First-principles data

bare Ru(0001), reaction Ru(EtCp)(NC4H4) → Ru(EtCp)* + NC4H4* (Ru(EtCp)(NC4H4) = (ethylcyclopentadienyl)(pyrrolyl)ruthenium) at a full inhibitor layer of (dimethylamino)trimethylsilane (bound by SiMe3(NMe2) → SiC5H14N* + ½ H2; 1.9 per nm²), less one molecule per cell,, 1.57 nm² cell, gas at 10 Pa
functional: transition-state theory on optB88-vdW//r2SCAN+rVV10
remark: not checked against measurements; from a constrained structure, not a true saddle; with estimated vibrations
Ea(from adsorbed state, 250 °C) in the Arrhenius rate law: 0.87 eV
log10 k_fwd (k_fwd in s⁻¹, adsorbed reactant) at 250 °C: 4.7
log10(k_−1/s⁻¹) for the reverse step at 250 °C: 2.9
log10(r_fwd / s⁻¹) per site at 250 °C, reverse reaction neglected: 4.0

β-Si3N4(0001) with 6.0 OH/nm² and 6.0 NH/nm², reaction Mo(CO)6 → Mo(CO)5* + CO, supercell area 1.50 nm², p_gas = 10 Pa
functional: transition-state theory on optB88-vdW//r2SCAN+rVV10
remark: r2SCAN+rVV10 missed its lab check on sticking probabilities; the slab has a lower form
Ea(from adsorbed state, 250 °C) in the Arrhenius rate law: 1.43 eV
log10 k_fwd (k_fwd in s⁻¹, adsorbed reactant) at 250 °C: -0.5
log10(k_−1/s⁻¹) for the reverse step at 250 °C: 8.3
lg of the reactive collision probability at the surface at 250 °C: -12.0